| Compound | Space group | System | Functional | Remark | Result |
|---|---|---|---|---|---|
| amorphous SiO2 with 4.1 OH per nm² | - | reaction O-H* + RuO4 → O-RuO3(OH)* at a full inhibitor layer of 2,2,6,6-tetramethyl-3,5-heptanedione (enol) (bound by Hthd + OH* → C11H19O2* + H2O; 1.4 per nm²), 1.45 nm² cell, gas at 10 Pa | transition-state theory on optB88-vdW//r²SCAN+rVV10 | not checked against measurements; one patch of a glass that a learned potential made; the product can fall back, so it assumes a further step that takes 1 s; the reference layer relaxed to a lower form; the slab has a lower form; with estimated vibrations | log10 of the site-normalised net rate (s⁻¹) at 150 °C, parallel reactions not considered -18.8; log10 of the site-normalised net rate (s⁻¹) at 250 °C, parallel reactions not considered -17.6; log10 of the site-normalised net rate (s⁻¹) at 350 °C, parallel reactions not considered -16.7 |
| OH on S's site in free-standing monolayer 1T-ZrS2 | - | - | dielectric-dependent range-separated hybrid r²SCAN | - | equilibrium charge state at midgap 1 e; maximum stable charge state 1 e; most negative stable charge state -1 e |
| (001)-(2×1) surface of Ge with a Si surface layer one atom thick, clean away from the reaction site | - | reaction H* + H* → H2(g) (recombinative desorption) at neighbouring atoms of two dimers in one row (Si-H and Si-H), cell cross-section 2.56 nm² parallel to the surface | transition-state theory on RPBE//r²SCAN+rVV10 | r2SCAN+rVV10 missed its lab check on barriers; a bare dimer is flat rather than buckled in some state; a state with two lone dangling bonds may have a lower, spin-polarized form | log k (base 10, s⁻¹), 300 °C -3.6; log k (base 10, s⁻¹), 400 °C -1.0; log k (base 10, s⁻¹), 500 °C 0.9 |
| clean α-Al<sub>2</sub>O<sub>3</sub>(0001) surface | - | reaction NH3 → NH2* + H* (dissociative adsorption), cell cross-section 1.37 nm² parallel to the surface | HSE06-D3(BJ)//r²SCAN+rVV10 | not checked against measurements | adsorption energy before reaction, E(adsorbed) − E(separated) -1.83 eV; energy of reaction, from isolated reactants to product -0.99 eV; reaction energy for the lowest-energy site found, from separated reactants to product -1.18 eV |
| SiMe3Cl adsorbed on Ru(0001), with a quarter layer of O in hcp hollows (2×2) | - | coverage 0.99 per nm², reacted: split into SiC3H9 (on O) and Cl (on Ru), 1 Si-Cl bond opened | vdW-DF2 | not checked against measurements; other products may be lower | E<sub>ads</sub> for reactive adsorption from the gas phase (negative if exothermic) -1.51 eV |
| Os<sub>2</sub>Al<sub>3</sub> intermetallic | I4/mmm, #139 | N substituting for Os in an off-center position | PBEsol + defect scattering theory | not checked against measurements; spin-orbit coupling would change it | Δρ<sub>0</sub>,avg/c in the dilute limit 62.9 μΩ cm per at.% |
| CH<sub>3</sub>CO* → CH<sub>3</sub>C* + O* on Co/Si-terminated CoSi<sub>2</sub>(110) | - | - | rev-vdW-DF2 | this method missed its lab check | E<sub>a</sub> from the adsorbed reactant 0.56 eV |
| amorphous oxide with a metal composition of In:Ga:Zn = 1:3:2 | - | Ga atom (bonded to 4 O; 3.48 Å from the defect) at interstitial H (charge +1; as a hydroxyl; nearest metals Ga at 2.3 Å, Zn at 2.4 Å, Zn at 2.7 Å, Zn at 2.7 Å and Ga at 3.2 Å) | r2SCAN meta-GGA | not checked against measurements; a learned potential made the glass; without the cell's charged background, about 0.2 eV higher per unit of positive charge; with the core hole its sign may differ | Ga 1s binding energy shift in the initial-state approximation, relative to the Ga mean in the pristine film 0.01 eV; initial-state ΔBE(Ga 1s) vs. the same atom without the defect 0.10 eV |
| first transition state in the aqueous oxidation of the Si-Si bond of SiH2(OH)-SiF3 (a cluster model of silicon) by HO2⁻ | - | 3 further explicit waters, etchant at 1 mol/L, multistep oxidation; at this point: Si-O forms and 3 H transfers | ωB97M-V/SMD//B3LYP-D4 | - | Wiberg index of the scissile Si–Si bond to the leaving group 0.86; IAO net charge q(Si) of the central atom 0.74 e; IAO charge on the leaving Si 1.58 e |
| amidinate ligand loss (Al(Me-amd)Cl* → AlCl* + Me-amd*) on the Al/Ni termination of NiAl(110) | - | Me-amd: N,N'-dimethylacetamidinate | r²SCAN+rVV10//rev-vdW-DF2 | this method puts whole depositions too far uphill | reaction energy for separately adsorbed reactants and products 0.55 eV |
| bare monoclinic HfO<sub>2</sub>(001) substrate | - | ordered monolayer of the sulfonic acid C8H18O3S (R-SO3H → RSO3* + H*, R = octyl, H* on a surface anion) | rev-vdW-DF2 | not checked against measurements; a small difference, which magnifies errors; at one density or more, includes a rearrangement of the surface | differential reaction energy per molecule from 2.53 to 3.79 molecules/nm² (negative = favorable) -3.2 eV |
| polar orthorhombic Hf<sub>0.5</sub>Zr<sub>0.5</sub>O<sub>2</sub> (space group 29) with cation-site Gd at 6.25% and compensating O vacancies on 1.56% of the O sublattice | - | (111) film, +3% biaxial strain, one Hf<sub>15</sub>Zr<sub>15</sub>Gd<sub>2</sub>O<sub>63</sub> SQS | r²SCAN+rVV10 | - | effective coordination of O atoms 3.3; average bond distance of O to its bonded neighbors 2.151 Å |